## SiO2 (amorphous, low density), one H2O molecule, at one cell's lowest site, centred 2.82 Å from the nearest atom of the undisturbed glass, closest contact H to O 2.32 Å, at rest
r²SCAN+rVV10 results
remark: the glass is a bond-switching model
7th highest harmonic frequency of the guest (host atoms fixed): 130 cm-1
8th highest harmonic frequency of the guest (host atoms fixed): 110 cm-1
9th highest harmonic frequency of the guest (host atoms fixed): 90 cm-1

## H-free amorphous silicon oxycarbide with 9 at.% C (Si42C10O64 model), one Ne atom, at one cell's bottleneck, in a ring of 9 Si and 9 O atoms, centred 2.44 Å from the nearest atom of the undisturbed glass, closest contact Ne to O 2.49 Å, at the transition state
r²SCAN+rVV10 results
remark: the glass is a bond-switching model
maximum guest harmonic frequency in the frozen-host approximation: 190 cm-1
2nd highest harmonic eigenfrequency of the guest with the glass immobilised: 120 cm-1

## borophosphosilicate glass with three B and two P to 14 Si (modelled as Si28B6P4O75), one triplet O2 molecule, at one cell's bottleneck, in a ring of 5 Si, 1 B, 1 P and 7 O atoms, centred 2.21 Å from the nearest atom of the undisturbed glass, closest contact O to B 2.46 Å, at the transition state
r²SCAN+rVV10 results
remark: the glass is a bond-switching model; the search can miss sites where the gas takes an electron or reacts
maximum guest harmonic frequency in the frozen-host approximation: 1620 cm-1
2nd highest harmonic eigenfrequency of the guest with the glass immobilised: 260 cm-1
3rd highest guest harmonic frequency in the frozen-host approximation: 220 cm-1
4th highest harmonic frequency of the guest (host atoms fixed): 160 cm-1
5th highest harmonic frequency of the guest (host atoms fixed): 150 cm-1

## amorphous-phase HfO2, one Ne atom, at one cell's lowest site, centred 2.29 Å from the nearest atom of the undisturbed glass, closest contact Ne to O 2.43 Å, at rest
r²SCAN+rVV10 results
remark: a learned potential made the glass
maximum guest harmonic frequency in the frozen-host approximation: 270 cm-1
2nd highest harmonic eigenfrequency of the guest with the glass immobilised: 140 cm-1
3rd highest guest harmonic frequency in the frozen-host approximation: 90 cm-1

## P-doped amorphous SiO2 (PSG) with eight Si atoms for every P atom (simulation cell Si32P4O74), one CO2 molecule, at one cell's bottleneck, in a ring of 12 Si and 12 O atoms, centred 2.03 Å from the nearest atom of the undisturbed glass, closest contact C to O 2.42 Å, at the transition state
r²SCAN+rVV10 results
remark: the glass is a bond-switching model
7th highest harmonic frequency of the guest (host atoms fixed): 160 cm-1
8th highest harmonic frequency of the guest (host atoms fixed): 80 cm-1

## amorphous-phase Ta2O5, one N2 molecule, at one cell's lowest site, centred 3.24 Å from the nearest atom of the undisturbed glass, closest contact N to O 2.96 Å, at rest
r²SCAN+rVV10 results
remark: a learned potential made the glass
maximum guest harmonic frequency in the frozen-host approximation: 2490 cm-1
2nd highest harmonic eigenfrequency of the guest with the glass immobilised: 140 cm-1
3rd highest guest harmonic frequency in the frozen-host approximation: 120 cm-1
4th highest harmonic frequency of the guest (host atoms fixed): 110 cm-1
5th highest harmonic frequency of the guest (host atoms fixed): 80 cm-1
6th highest harmonic frequency of the guest (host atoms fixed): 60 cm-1

## amorphous-phase Al2O3, one Ne atom, at one cell's bottleneck, in a ring of 5 Al and 5 O atoms, centred 1.81 Å from the nearest atom of the undisturbed glass, closest contact Ne to O 2.13 Å, at the transition state
r²SCAN+rVV10 results
remark: a learned potential made the glass; bonds of the glass change
maximum guest harmonic frequency in the frozen-host approximation: 480 cm-1
2nd highest harmonic eigenfrequency of the guest with the glass immobilised: 380 cm-1

## amorphous organosilicate dielectric (SiCOH) averaging 0.33 methyl groups per silicon atom (simulated as Si30C10O55H30), one CO2 molecule, at one cell's lowest site, centred 2.32 Å from the nearest atom of the undisturbed glass, closest contact O to H 2.48 Å, at rest
r²SCAN+rVV10 results
remark: the glass is a bond-switching model
7th highest harmonic frequency of the guest (host atoms fixed): 90 cm-1
8th highest harmonic frequency of the guest (host atoms fixed): 80 cm-1
9th highest harmonic frequency of the guest (host atoms fixed): 60 cm-1